Within DFT-r2SCAN, F at an interstitial site complexed with F at an interstitial site in α-Ge (experimental lattice constants, q = 0) (remark: such values missed their lab check; one k-point can split like atoms by about 0.3 eV) is found to have an initial-state Ge 2p core-level binding-energy shift relative to the perfect crystal, averaged over 2 atoms 1.7 Å from the defect center of 0.58 eV, an initial-state Ge 2p core-level binding-energy shift relative to the perfect crystal, averaged over 4 atoms 3.1 Å from the defect center of -0.05 eV, an initial-state Ge 2p core-level binding-energy shift relative to the perfect crystal, averaged over 2 atoms 3.4 Å from the defect center of -0.27 eV, an initial-state Ge 2p core-level binding-energy shift relative to the perfect crystal, averaged over 4 atoms 4.1 Å from the defect center of 0.06 eV, an initial-state Ge 2p core-level binding-energy shift relative to the perfect crystal, averaged over 2 atoms 4.2 Å from the defect center of 0.01 eV and an initial-state Ge 2p core-level binding-energy shift relative to the perfect crystal, averaged over 2 atoms 5.3 Å from the defect center of -0.17 eV.